{"formula": "slab model of the antipolar orthorhombic Pbca ZrO₂ (001) surface (free-standing, 6 cation layers)", "case": "indexed on a 10.1 × 5.3 × 5.1 Å cell, bare, doped with 1 Ti for Zr per 53 Å² cell, dopants in the second cation layer", "xc": "one-shot HSE06 on r²SCAN+rVV10 orbitals and geometries", "remark": "not checked against measurements; includes a lasting rearrangement of the host", "solution energy (taking up rutile TiO2 and giving off monoclinic ZrO2) [eV per Ti]": 0.303}
{"formula": "free-standing HfO₂ slab (parent phase: monoclinic P21/c, orientation: (1̄11), cation layers: 6)", "case": "with 2 H2O taken up on each face, doped with 1 Ti for Hf per 44 Å² cell, dopants in the middle layers", "xc": "PBEsol on r²SCAN+rVV10 geometries", "remark": "not checked against measurements", "solution energy (taking up rutile TiO2 and giving off monoclinic HfO2) [eV per Ti]": 0.279}
{"formula": "a free-standing (110) film of 6 cation layers cut from rutile (P42/mnm) SnO2", "case": "2×1 cell, bare, doped with 1 Ti for Sn per 43 Å² cell, dopants in the outermost cation layer", "xc": "one-shot HSE06 on r²SCAN+rVV10 orbitals and geometries", "remark": "not checked against measurements", "solution energy (taking up rutile TiO2 and giving off rutile SnO2) [eV per Ti]": -0.262}
{"formula": "a free-standing (101) film of 6 cation layers cut from tetragonal (P42/nmc) Hf0.5Zr0.5O2", "case": "indexed on a 3.6 × 3.6 × 5.2 Å cell, Hf and Zr in alternate planes, with 2 H2O taken up on each face, doped with 1 Ti for Hf per 45 Å² cell, dopants in the middle layers", "xc": "one-shot HSE06 on r²SCAN+rVV10 orbitals and geometries", "remark": "not checked against measurements; the doped film is only metastable", "solution energy (taking up rutile TiO2 and giving off monoclinic HfO2) [eV per Ti]": 0.237}